Calculated properties

DFT (LDA) predicts that a Ga-for-B substitution (GaB) (site 1 of 3) in tetragonal YB$_4$ (space group P4/mbm) (1 in every 32 substituted) (remark: doubtful: it includes the strain energy of another functional's geometry) has a substitution energy E$_{sub}$ of 4.83 eV.
MACE-MPA-0 (machine-learned potential) gives a Pb-for-Bi substitution (PbBi) in cubic Nb$_3$Bi (space group Pm$\bar{3}$n) (1 in every 8 substituted) a substitution energy E$_{sub}$ of 0.32 eV.
hybrid DFT (HSE06) gives an Ag-for-Pd substitution (AgPd) in trigonal Ca$_6$Pd$_2$Ge (space group P31m) (1 in every 6 substituted) a substitution energy E$_{sub}$ of 1.01 eV.
DFT-PBEsol gives a Si-for-In substitution (SiIn) in tetragonal ordered PdIn$_{0.5}$Ga$_{0.5}$ (space group P4/mmm) (1 in every 8 substituted) a substitution energy E$_{sub}$ of 0.64 eV.
hybrid DFT (HSE06) predicts that an O-for-N substitution (ON) in rhombohedral Ca$_4$N$_2$ClI (space group R$\bar{3}$m) (1 in every 8 substituted) (remark: doubtful: it includes the strain energy of another functional's geometry) has a substitution energy E$_{sub}$ of -2.08 eV.
DFT (r2SCAN) gives a Fe-for-Cr substitution (FeCr) (site 1 of 2) in rhombohedral Cr$_4$BiSe$_8$ (space group R$\bar{3}$m) (1 in every 8 substituted) a substitution energy E$_{sub}$ of 1.23 eV.
SevenNet-l3i5 (machine-learned potential) gives an In-for-Sn substitution (InSn) in monoclinic SnGe$_6$Se$_3$Te$_4$ (space group Cm) (1 in every 4 substituted) a substitution energy E$_{sub}$ of -0.01 eV.
hybrid DFT (HSE06) predicts that Zn substituting for In in Hf10In3Sb3 (space group P-62m) (1 in 6) has a substitution energy E$_{sub}$ of 0.06 eV.
PET-OMat-S (machine-learned potential) gives a Ta-for-W substitution (TaW) (next to 4 Mo and 4 W) in cubic NbW$_2$Mo (space group F$\bar{4}$3m) (1 in every 16 substituted) a substitution energy E$_{sub}$ of -0.15 eV.
DFT (r2SCAN) predicts that a Lu-for-Sr substitution (LuSr) in tetragonal SrCuAs (space group I4$_1$md) (1 in every 10 substituted) has a substitution energy E$_{sub}$ of 0.51 eV.
r2SCAN+D3(BJ) predicts that a Sc-for-In substitution (ScIn) in beta-InSe (1 in every 16 substituted) has a substitution energy E$_{sub}$ of -1.38 eV.
MACE-MPA-0 (machine-learned potential) gives a H-for-O substitution (HO) (site 4 of 5) in alpha-SrSiO$_3$ (space group C2/c) (1 in every 18 substituted) a substitution energy E$_{sub}$ of 4.90 eV.
hybrid DFT (HSE06) predicts that a Pb-for-In substitution (PbIn) in tetragonal TiAuIn$_2$ (space group P4/mmm) (1 in every 16 substituted) has a substitution energy E$_{sub}$ of 0.66 eV.
AM05 gives substitutional Sb (SbBi) in alpha-Bi (1 in every 32 substituted) (remark: doubtful: it includes the strain energy of another functional's geometry) a substitution energy E$_{sub}$ of 0.04 eV.
r2SCAN+rVV10 predicts that Hf substituting for Ta in Ta2Nb2CrC5 (space group R-3m) (1 in 8) (remark: doubtful: it includes the strain energy of another functional's geometry) has a substitution energy E$_{sub}$ of -0.81 eV.
DFT (r2SCAN) gives a Ga-for-Al substitution (GaAl) in orthorhombic MnAlF$_5$ (space group Cmcm) (1 in every 6 substituted) a substitution energy E$_{sub}$ of 3.95 eV.
PET-OMat-S+D3(BJ) (machine-learned potential) gives a Cd-for-Cu substitution (CdCu) in orthorhombic CuInHfSe$_4$ (space group Imma) (1 in every 4 substituted) a substitution energy E$_{sub}$ of -0.38 eV.
DFT (r2SCAN) gives a Ru-for-Ga substitution (RuGa) in L12 Fe$_3$Ga (1 in every 8 substituted) a substitution energy E$_{sub}$ of 1.92 eV.
PET-OMAD-S (machine-learned potential) gives a Be-for-In substitution (BeIn) in φ-AgIn$_2$ (1 in every 16 substituted) a substitution energy E$_{sub}$ of 1.34 eV.
PET-OMat-S (machine-learned potential) gives a Rh-for-Ge substitution (RhGe) in L12 Ni$_3$Ge (space group Pm$\bar{3}$m) (1 in every 8 substituted) a substitution energy E$_{sub}$ of 1.79 eV.
optB88-vdW gives a Fe-for-Ta substitution (FeTa) in cubic Ba$_2$TaNbO$_6$ (space group Fm$\bar{3}$m) (1 in every 4 substituted) (remark: doubtful: it includes the strain energy of another functional's geometry) a substitution energy E$_{sub}$ of 2.40 eV.
optB88-vdW predicts that a Hg-for-Zn substitution (HgZn) in orthorhombic K$_2$ZnGe$_2$O$_6$ (space group C222$_1$) (1 in every 4 substituted) (remark: doubtful: it includes the strain energy of another functional's geometry) has a substitution energy E$_{sub}$ of 3.00 eV.
hybrid DFT (HSE06) predicts that a Sn-for-Al substitution (SnAl) (site 1 of 3) in tetragonal La$_2$PdCu$_3$Al$_4$ (space group P$\bar{4}$m2) (1 in every 16 substituted) (remark: doubtful: it includes the strain energy of another functional's geometry) has a substitution energy E$_{sub}$ of -0.31 eV.
DFT (r2SCAN) gives a Hf-for-W substitution (HfW) in cubic ZrNbW$_4$ (space group F$\bar{4}$3m) (1 in every 16 substituted) a substitution energy E$_{sub}$ of 0.33 eV.